Crystal, Symmetry, System, Functional, Remark, ω_max(Γ) [cm-1]
TiCo, Pm-3m, "+1.5% biaxial strain in the (001) plane, other dimensions held", DFT-r2SCAN, without LO-TO splitting, 233